transition-state theory on r²SCAN-D4//PBE0-D3(BJ) run on gas-phase reaction IrCp(chd) + H2 → IrH(chd) + CpH, chd: 1,3-cyclohexadiene (remark: not checked against measurements; the saddle lies below the separated products; oxidative addition wasn't searched) finished: log10 of the rate per molecule in s⁻¹ under 100 Pa of the co-reactant (200 °C) = -15.3, log10 of the rate per molecule in s⁻¹ under 100 Pa of the co-reactant (300 °C) = -10.8, log10 of the rate per molecule in s⁻¹ under 100 Pa of the co-reactant (400 °C) = -7.7
transition-state theory on ωB97M-V//PBE0-D3(BJ) run on the gas-phase reaction Mg(EtCp)2 + H2O → Mg(EtCp)(OH) + EtCpH (remark: not checked against measurements; the saddle lies below the separated products; the barrier from the reactants' complex may be much higher) finished: log10 of the rate per molecule in s⁻¹ under 100 Pa of the co-reactant (200 °C) = 0.5, log10 of the rate per molecule in s⁻¹ under 100 Pa of the co-reactant (300 °C) = 0.8, log10 of the rate per molecule in s⁻¹ under 100 Pa of the co-reactant (400 °C) = 1.1
transition-state theory on ωB97M(2)//PBE0-D3(BJ) run on gas-phase reaction BCl3 + NH3 → BCl2(NH2) + HCl (remark: not checked against measurements; the barrier from the reactants' complex may be much higher) finished: log10 of the rate per molecule in s⁻¹ under 100 Pa of the co-reactant (200 °C) = 0.2, log10 of the rate per molecule in s⁻¹ under 100 Pa of the co-reactant (300 °C) = 0.7, log10 of the rate per molecule in s⁻¹ under 100 Pa of the co-reactant (400 °C) = 1.0
transition-state theory on PBE0-D3(BJ) run on the gas-phase reaction ZrCp2Cl2 + HF → ZrCp2FCl + HCl (remark: not checked against measurements; the barrier from the reactants' complex may be much higher) finished: log10 of the rate per molecule in s⁻¹ under 100 Pa of the co-reactant (200 °C) = 0.7, log10 of the rate per molecule in s⁻¹ under 100 Pa of the co-reactant (300 °C) = 1.0, log10 of the rate per molecule in s⁻¹ under 100 Pa of the co-reactant (400 °C) = 1.2
transition-state theory on r²SCAN-D4//PBE0-D3(BJ) run on gas-phase reaction SiBr4 + NH3 → SiBr3(NH2) + HBr (remark: not checked against measurements; the barrier from the reactants' complex may be much higher) finished: log10 of the rate per molecule in s⁻¹ under 100 Pa of the co-reactant (200 °C) = -3.2, log10 of the rate per molecule in s⁻¹ under 100 Pa of the co-reactant (300 °C) = -2.1, log10 of the rate per molecule in s⁻¹ under 100 Pa of the co-reactant (400 °C) = -1.4
transition-state theory on PBE0-D3(BJ) run on gas-phase reaction Sn(NEtMe)4 + NH3 → Sn(NH2)(NEtMe)3 + HNEtMe (remark: not checked against measurements; the barrier from the reactants' complex may be much higher) finished: log10 of the rate per molecule in s⁻¹ under 100 Pa of the co-reactant (200 °C) = -1.8, log10 of the rate per molecule in s⁻¹ under 100 Pa of the co-reactant (300 °C) = -1.2, log10 of the rate per molecule in s⁻¹ under 100 Pa of the co-reactant (400 °C) = -0.7
transition-state theory on r²SCAN-D4//PBE0-D3(BJ) run on gas-phase reaction Al(iBu)3 + HF → Al(iBu)2F + isobutane (remark: not checked against measurements; the reactants first form a complex; the barrier from the reactants' complex may be much higher) finished: log10 of the rate per molecule in s⁻¹ under 100 Pa of the co-reactant (200 °C) = 6.9, log10 of the rate per molecule in s⁻¹ under 100 Pa of the co-reactant (300 °C) = 6.3, log10 of the rate per molecule in s⁻¹ under 100 Pa of the co-reactant (400 °C) = 5.8
transition-state theory on ωB97M(2)//PBE0-D3(BJ) run on the gas-phase reaction BiH3 + NH3 → BiH2(NH2) + H2 (remark: not checked against measurements; the barrier from the reactants' complex may be much higher) finished: log10 of the rate per molecule in s⁻¹ under 100 Pa of the co-reactant (200 °C) = -16.6, log10 of the rate per molecule in s⁻¹ under 100 Pa of the co-reactant (300 °C) = -13.0, log10 of the rate per molecule in s⁻¹ under 100 Pa of the co-reactant (400 °C) = -10.5
transition-state theory on PBE0-D3(BJ) run on gas-phase reaction MoO2(iPr-amd)2 + NH3 → MoO2(NH2)(iPr-amd) + HiPr-amd, iPr-amd: N,N'-diisopropylacetamidinato (remark: not checked against measurements; the barrier from the reactants' complex may be much higher) finished: log10 of the rate per molecule in s⁻¹ under 100 Pa of the co-reactant (200 °C) = -5.3, log10 of the rate per molecule in s⁻¹ under 100 Pa of the co-reactant (300 °C) = -4.1, log10 of the rate per molecule in s⁻¹ under 100 Pa of the co-reactant (400 °C) = -3.2
transition-state theory on CCSD(T)//PBE0-D3(BJ) run on gas-phase reaction Hf(OMe)4 + NH3 → Hf(NH2)(OMe)3 + MeOH (remark: not checked against measurements; the saddle lies below the separated products; the barrier from the reactants' complex may be much higher) finished: log10 of the rate per molecule in s⁻¹ under 100 Pa of the co-reactant (200 °C) = -1.8, log10 of the rate per molecule in s⁻¹ under 100 Pa of the co-reactant (300 °C) = -0.9, log10 of the rate per molecule in s⁻¹ under 100 Pa of the co-reactant (400 °C) = -0.2
transition-state theory on ωB97M(2)//PBE0-D3(BJ) run on the gas-phase reaction Mg(EtCp)2 + NH3 → Mg(EtCp)(NH2) + EtCpH (remark: not checked against measurements; the saddle lies below the separated products; the barrier from the reactants' complex may be much higher) finished: log10 of the rate per molecule in s⁻¹ under 100 Pa of the co-reactant (200 °C) = -5.5, log10 of the rate per molecule in s⁻¹ under 100 Pa of the co-reactant (300 °C) = -4.0, log10 of the rate per molecule in s⁻¹ under 100 Pa of the co-reactant (400 °C) = -3.0
transition-state theory on ωB97M-V//PBE0-D3(BJ) run on gas-phase reaction Nb(OiPr)5 + NH3 → Nb(NH2)(OiPr)4 + iPrOH (remark: not checked against measurements; the saddle lies below the separated products; the barrier from the reactants' complex may be much higher) finished: log10 of the rate per molecule in s⁻¹ under 100 Pa of the co-reactant (200 °C) = -0.9, log10 of the rate per molecule in s⁻¹ under 100 Pa of the co-reactant (300 °C) = -0.5, log10 of the rate per molecule in s⁻¹ under 100 Pa of the co-reactant (400 °C) = -0.2
transition-state theory on ωB97M(2)//PBE0-D3(BJ) run on gas-phase reaction Mo(acac)3 + NH3 → Mo(NH2)(acac)2 + Hacac, acac: acetylacetonato (remark: not checked against measurements; the saddle lies below the separated products; the barrier from the reactants' complex may be much higher) finished: log10 of the rate per molecule in s⁻¹ under 100 Pa of the co-reactant (200 °C) = -12.2, log10 of the rate per molecule in s⁻¹ under 100 Pa of the co-reactant (300 °C) = -9.6, log10 of the rate per molecule in s⁻¹ under 100 Pa of the co-reactant (400 °C) = -7.7
transition-state theory on CCSD(T)//PBE0-D3(BJ) run on gas-phase reaction NiCl2 + NH3 → NiCl(NH2) + HCl (remark: not checked against measurements; the saddle lies below the separated products; the program warned about an electronic state; a large T1 diagnostic; the barrier from the reactants' complex may be much higher) finished: log10 of the rate per molecule in s⁻¹ under 100 Pa of the co-reactant (200 °C) = -1.5, log10 of the rate per molecule in s⁻¹ under 100 Pa of the co-reactant (300 °C) = -0.5, log10 of the rate per molecule in s⁻¹ under 100 Pa of the co-reactant (400 °C) = 0.3
transition-state theory on PBE0-D3(BJ) run on gas-phase reaction Ru(EtCp)Et(CO)2 + SiH4 → Ru(EtCp)H(CO)2 + SiH3Et (remark: not checked against measurements; oxidative addition wasn't searched) finished: log10 of the rate per molecule in s⁻¹ under 100 Pa of the co-reactant (200 °C) = -29.7, log10 of the rate per molecule in s⁻¹ under 100 Pa of the co-reactant (300 °C) = -24.1, log10 of the rate per molecule in s⁻¹ under 100 Pa of the co-reactant (400 °C) = -20.1
transition-state theory on r²SCAN-D4//PBE0-D3(BJ) run on gas-phase reaction SiH3(NSi2H6) + H2O → SiH2(NSi2H6)(OH) + H2, NSi2H6: disilylamido (remark: not checked against measurements; the barrier from the reactants' complex may be much higher) finished: log10 of the rate per molecule in s⁻¹ under 100 Pa of the co-reactant (200 °C) = -10.6, log10 of the rate per molecule in s⁻¹ under 100 Pa of the co-reactant (300 °C) = -8.4, log10 of the rate per molecule in s⁻¹ under 100 Pa of the co-reactant (400 °C) = -6.8
transition-state theory on PBE0-D3(BJ) run on gas-phase reaction BiPh3 + H2O → BiPh2(OH) + C6H6 (remark: not checked against measurements; the barrier from the reactants' complex may be much higher) finished: log10 of the rate per molecule in s⁻¹ under 100 Pa of the co-reactant (200 °C) = -11.8, log10 of the rate per molecule in s⁻¹ under 100 Pa of the co-reactant (300 °C) = -9.3, log10 of the rate per molecule in s⁻¹ under 100 Pa of the co-reactant (400 °C) = -7.5
transition-state theory on CCSD(T)//ωB97M-V run on gas-phase reaction AlHMe2 + HF → AlMe2F + H2 (remark: not checked against measurements; the reactants first form a complex; the barrier from the reactants' complex may be much higher) finished: log10 of the rate per molecule in s⁻¹ under 100 Pa of the co-reactant (200 °C) = 6.3, log10 of the rate per molecule in s⁻¹ under 100 Pa of the co-reactant (300 °C) = 5.7, log10 of the rate per molecule in s⁻¹ under 100 Pa of the co-reactant (400 °C) = 5.3
transition-state theory on r²SCAN-D4//PBE0-D3(BJ) run on gas-phase reaction Nb(NEt2)5 + NH3 → Nb(NH2)(NEt2)4 + HNEt2 (remark: not checked against measurements; the barrier from the reactants' complex may be much higher) finished: log10 of the rate per molecule in s⁻¹ under 100 Pa of the co-reactant (200 °C) = -2.7, log10 of the rate per molecule in s⁻¹ under 100 Pa of the co-reactant (300 °C) = -1.8, log10 of the rate per molecule in s⁻¹ under 100 Pa of the co-reactant (400 °C) = -1.2
transition-state theory on r²SCAN-D4//PBE0-D3(BJ) run on gas-phase reaction BiPh3 + HF → BiPh2F + C6H6 (remark: not checked against measurements; the barrier from the reactants' complex may be much higher) finished: log10 of the rate per molecule in s⁻¹ under 100 Pa of the co-reactant (200 °C) = -2.8, log10 of the rate per molecule in s⁻¹ under 100 Pa of the co-reactant (300 °C) = -1.8, log10 of the rate per molecule in s⁻¹ under 100 Pa of the co-reactant (400 °C) = -1.2
transition-state theory on ωB97M(2)//PBE0-D3(BJ) run on gas-phase reaction Ti(C5Me5)(OMe)3 + HF → TiF(OMe)3 + C5Me5H (remark: not checked against measurements; the barrier from the reactants' complex may be much higher) finished: log10 of the rate per molecule in s⁻¹ under 100 Pa of the co-reactant (200 °C) = -6.8, log10 of the rate per molecule in s⁻¹ under 100 Pa of the co-reactant (300 °C) = -5.2, log10 of the rate per molecule in s⁻¹ under 100 Pa of the co-reactant (400 °C) = -4.0
transition-state theory on PBE0-D3(BJ) run on gas-phase reaction V(NEtMe)4 + NH3 → V(NH2)(NEtMe)3 + HNEtMe (remark: not checked against measurements; the barrier from the reactants' complex may be much higher) finished: log10 of the rate per molecule in s⁻¹ under 100 Pa of the co-reactant (200 °C) = -6.5, log10 of the rate per molecule in s⁻¹ under 100 Pa of the co-reactant (300 °C) = -5.2, log10 of the rate per molecule in s⁻¹ under 100 Pa of the co-reactant (400 °C) = -4.2
transition-state theory on ωB97M(2)//PBE0-D3(BJ) run on gas-phase reaction GaH3 + HF → GaH2F + H2 (remark: not checked against measurements; the barrier from the reactants' complex may be much higher) finished: log10 of the rate per molecule in s⁻¹ under 100 Pa of the co-reactant (200 °C) = 1.5, log10 of the rate per molecule in s⁻¹ under 100 Pa of the co-reactant (300 °C) = 1.9, log10 of the rate per molecule in s⁻¹ under 100 Pa of the co-reactant (400 °C) = 2.2
transition-state theory on ωB97M(2)//PBE0-D3(BJ) run on the gas-phase reaction TaCl5 + HF → TaFCl4 + HCl (remark: not checked against measurements; the reactants first form a complex; the barrier from the reactants' complex may be much higher) finished: log10 of the rate per molecule in s⁻¹ under 100 Pa of the co-reactant (200 °C) = 3.1, log10 of the rate per molecule in s⁻¹ under 100 Pa of the co-reactant (300 °C) = 3.1, log10 of the rate per molecule in s⁻¹ under 100 Pa of the co-reactant (400 °C) = 3.2